Simulation summary

amorphous In-Ga-O with In:Ga = 1:5, O atom (neighbours Ga at 1.84 Å (which has 4 O), Ga at 1.89 Å (4 O), Ga at 1.95 Å (5 O); 2.71 Å from the defect) at an O vacancy (charge 0; the missing O was bonded to 3 Ga; nearest metals Ga at 1.5 Å, Ga at 1.8 Å, Ga at 2.4 Å, Ga at 2.9 Å and In at 3.6 Å) / LAK on r2SCAN geometries (remark: such values missed their lab check; a learned potential made the glass) / ¹⁷O NMR quadrupolar coupling parameter C_Q 5.92 MHz / asymmetry parameter of the nuclear quadrupole interaction 0.38
a-In–Ga–Zn–O with cation ratio In:Ga:Zn = 2:3:1, O atom (bonded to 1 In, 1 Ga and 2 Zn; 3.73 Å from the defect) at an O vacancy holding one H (charge +1; as H on metal; the missing O was bonded to 1 In, 2 Ga and 1 Zn; nearest metals Ga at 1.8 Å, Zn at 2.2 Å, In at 2.4 Å, Ga at 3.1 Å and Zn at 3.5 Å) / r2SCAN meta-GGA (remark: such values missed their lab check; a learned potential made the glass; includes a lasting rearrangement of the glass) / ¹⁷O NMR quadrupolar coupling parameter C_Q -0.59 MHz / asymmetry parameter of the nuclear quadrupole interaction 0.62